BEEF-vdW predicts that Pt4HgSn7 (#215) has a heat of formation of -0.34 eV atom⁻¹.